DFT results

oxygen vacancy (V_O) in low-density amorphous InGaZnO4 (ρ = 5.24 g/cm³), average of all samples / HSE06 (relaxed in HSE06) (remark: a learned potential made the glass; not checked against measurements; the RPA puts such levels lower in energy) / EC − ε(+2/0) with each charge state at its lowest-energy site 0.04 eV